Compound, Symmetry, Method, Result
BaSrPtAl, "R3m, #160", r2SCAN+rVV10, Ba-5d N(E_F) per eV per Ba atom 0.81; Sr-4d N(E_F) per eV per Sr atom 0.54; Pt-5d N(E_F) per eV per Pt atom 0.21; Al-3p N(E_F) per eV per Al atom 0.72
Sc3Se2S, "Immm, #71", r2SCAN, mean atoms-in-molecules (AIM) basin volume for Sc 11.3 Å3; mean atoms-in-molecules (AIM) basin volume for Se 28.9 Å3; mean atoms-in-molecules (AIM) basin volume for S 25.4 Å3